Within r2SCAN on r2SCAN+rVV10 geometries, a free-standing (100) slab of polar orthorhombic (Pca21) HfO2 with 6 cation layers (ε_biaxial = -1.5%, bare slab, polar axis ∥ [001]) (remark: not checked against measurements) is found to have a surface energy (mean of both faces, relative to the equally strained crystal) of 1.72 J/m², an energy relative to the bulk monoclinic (P21/c) phase without strain of 528.6 meV per cation, an energy of the equally strained crystal that it was cut from relative to the bulk monoclinic (P21/c) phase without strain of 90.2 meV per cation and a magnitude of the difference between its faces' vacuum levels of 0.00 eV. a free-standing (101) slab of polar orthorhombic (Pca21) ZrO2 with 8 cation layers (polar c direction, ε∥ = +3% (biaxial), each 39 Å² cell carrying 1 extra OH⁻ on its positive surface and 1 extra H⁺ on its negative surface) was studied in LDA on r2SCAN+rVV10 geometries (remark: not checked against measurements), where its surface energy (mean of both faces, relative to the equally strained crystal and free H2O at 0 K) equals 1.25 J/m², its energy relative to the bulk monoclinic (P21/c) phase without strain and free H2O at 0 K equals 522.2 meV per cation, its energy of the equally strained crystal that it was cut from relative to the bulk monoclinic (P21/c) phase without strain equals 140.1 meV per cation and its energy change from the bare film (per pair of charges put on the faces, taking up H2O, negative if favorable) equals -2.189 eV. a free-standing (010) slab of polar orthorhombic (Pca21) Hf0.5Zr0.5O2 with 6 cation layers (polar c axis, layer-by-layer Hf/Zr ordering, 2 adsorbed HF per face per 27 Å² surface unit cell) was studied in r2SCAN+rVV10 (remark: not checked against measurements), where its surface energy (mean of both faces, relative to the crystal and free HF at 0 K) equals -0.86 J/m², its energy relative to the bulk monoclinic (P21/c) phase and free HF at 0 K equals -199.8 meV per cation, its energy of the crystal that it was cut from relative to the bulk monoclinic (P21/c) phase equals 38.7 meV per cation and its energy change from the bare film (per HF taken up, negative if favorable) equals -2.540 eV.